CaMg4La5 (P4/mmm), (110) surface, 5.6 Å film; HISS; average DOS within approximately ±0.2 eV of the Fermi level 0.881 states/eV per atom
Cu3Sn, (0001) film, about 8 Å thick, with In for the outermost Sn; r2SCAN; average DOS within approximately ±0.2 eV of the Fermi level 0.421 states/eV per atom
(001) BaPd8P2 surface (C2/m), film thickness 15.0 Å; PBEsol; average DOS within approximately ±0.2 eV of the Fermi level 0.363 states/eV per atom
(001) orthorhombic perovskite calcium ruthenium trioxide surface, film thickness 7.9 Å; HSEsol; average DOS within approximately ±0.2 eV of the Fermi level 0.107 states/eV per atom; near-EF spin polarization -100 %
LaScNi2Ga2 (P-3m1), (11-20) surface, 8.5 Å film; PBEsol; average DOS within approximately ±0.2 eV of the Fermi level 0.992 states/eV per atom
BaPd2Ge (P63/mmc), (11-20) surface, 4.4 Å film; vdW-DF3-opt1 (remark: doubtful); average DOS within approximately ±0.2 eV of the Fermi level 0.361 states/eV per atom
Ga7Al3 (C2/m), (110) surface, 7.7 Å film; r2SCAN+D4; average DOS within approximately ±0.2 eV of the Fermi level 0.332 states/eV per atom
(11-20) Ni2CuAl2 surface (P3m1), film thickness 7.9 Å; vdW-DF2; average DOS within approximately ±0.2 eV of the Fermi level 0.520 states/eV per atom
WGe2 (tungsten digermanide), slab cut parallel to the (101) plane, thickness of about 12 Å, with substitution of the outermost Ge by Al; PBEsol; average DOS within approximately ±0.2 eV of the Fermi level 0.565 states/eV per atom
(100) Hf2B3 surface (Cmcm), film thickness 5.2 Å; HSEsol; average DOS within approximately ±0.2 eV of the Fermi level 0.396 states/eV per atom
(10-10) D019 Ti3Sn surface, film thickness 5.1 Å; BEEF-vdW; average DOS within approximately ±0.2 eV of the Fermi level 2.011 states/eV per atom
(101) Ti5Rh4Pt surface (P4/mmm), film thickness 5.7 Å; HSE06; average DOS within approximately ±0.2 eV of the Fermi level 0.590 states/eV per atom
(110) HfAuCuIn surface (F-43m), film thickness 6.9 Å; HSE06; average DOS within approximately ±0.2 eV of the Fermi level 0.540 states/eV per atom
(10-10) V3Mo2Cr4 surface (P-3m1), film thickness 14.4 Å; PBEsol; average DOS within approximately ±0.2 eV of the Fermi level 0.815 states/eV per atom
(111) Rh3Sn surface (Pm-3m), film thickness 9.0 Å; SCAN+rVV10; average DOS within approximately ±0.2 eV of the Fermi level 0.927 states/eV per atom
(10-10) TiNbNi2Zn2 surface (P-3m1), film thickness 14.7 Å; r2SCAN+rVV10; average DOS within approximately ±0.2 eV of the Fermi level 0.681 states/eV per atom
(100) Ca2ScCu9 surface (C2/m), film thickness 8.2 Å; vdW-DF2; average DOS within approximately ±0.2 eV of the Fermi level 0.544 states/eV per atom
(100) Zr2TiSi2 surface (P4/mbm), film thickness 10.2 Å; PBEsol; average DOS within approximately ±0.2 eV of the Fermi level 1.108 states/eV per atom
(010) Pd4Ni2Ge2Si surface (Amm2), film thickness 5.4 Å; r2SCAN; average DOS within approximately ±0.2 eV of the Fermi level 0.429 states/eV per atom
(10-10) MgAu2AgAl2 surface (P-3m1), film thickness 3.9 Å; r2SCAN; average DOS within approximately ±0.2 eV of the Fermi level 0.333 states/eV per atom
LaPdIn2, slab cut parallel to the (001) plane, thickness of about 11 Å, with substitution of the outermost In by Zn; HSE06; average DOS within approximately ±0.2 eV of the Fermi level 0.568 states/eV per atom
TiNiGe2 (P4/nmm); PBEsol; average DOS within approximately ±0.2 eV of the Fermi level 0.753 states/eV per atom; G_Hill 76.99 GPa; modulus of elasticity (Hill average) 194.2 GPa; elastic constant C11 224.5 GPa; elastic constant C12 94.84 GPa; elastic constant C13 95.40 GPa
FeCo5 (P4/mmm), (110) surface, 6.9 Å film; HSE06 (remark: doubtful: the cells may be in different spin or electronic states, so their differences needn't come from the stated change); average DOS within approximately ±0.2 eV of the Fermi level 0.276 states/eV per atom; near-EF spin polarization -33.65 %; highest spin moment of any atom 3.320 Bohr magnetons
(311) AuIn2 surface (Fm-3m), film thickness 9.9 Å; HSE06; average DOS within approximately ±0.2 eV of the Fermi level 0.383 states/eV per atom